DFT results

Zn5Cu [P4/mmm], on the lattice of Ag5Cu; PBEsol; near-Fermi-level density of states (DOS, window half-width ≈ 0.2 eV) 0.358 states/eV per atom; single-crystal elastic constant C11 11.42 GPa; single-crystal elastic constant C12 64.90 GPa; single-crystal elastic constant C13 34.21 GPa; single-crystal elastic constant C33 34.76 GPa; single-crystal elastic constant C44 -58.25 GPa
hexagonal titanium(II) selenide [P6_3/mmc, no. 194], with the lattice vectors of TiPo; LDA; near-Fermi-level density of states (DOS, window half-width ≈ 0.2 eV) 1.349 states/eV per atom; mean carrier speed at the Fermi energy 1.683 10⁵ m/s